{"compound": "AgSiBO4", "space_group": "R-3m", "method": "r2SCAN+rVV10", "density [g/cm³]": 4.40, "energy above competing phases [meV/atom]": 53, "cohesive energy [eV/atom]": 5.90}
{"compound": "zinc-blende GaAs", "space_group": "F-43m", "method": "r2SCAN+rVV10", "density [g/cm³]": 5.34, "cohesive energy [eV/atom]": 3.49, "observed": "density = 5.32 g/cm³ (zincblende, 300 K), cohesive energy = 3.26 eV per atom (bulk 3D crystal)"}